Calculated properties

r2SCAN ΔSCF on r2SCAN+rVV10 geometries run on α-quartz SiO₂(0001) with Si–O–Si bridges closing the surface and no hydroxyls, Cl atom (bonded to Al) of intact adsorbed AlMe2Cl, coverage 0.70 per nm² (remark: its lab check passed, but had no case like this) finished: core-level Cl 2p3/2 binding energy (from the vacuum level of the adsorbate-free surface, calibrated to one measured line) = 204.01 eV
r2SCAN+rVV10 run on F-terminated amorphous HfO₂ (6.7 F nm⁻²), C atom (bonded to 3 H and C; 0.5 Å above the adsorbate-free surface's top heavy atom) of intact adsorbed AlEt3, coverage 0.84 per nm² (remark: one small patch, and a learned potential made the glass; the surface is metastable, as it has a lower form) finished: bond length C-H = 1.09 Å, bond length C-C = 1.54 Å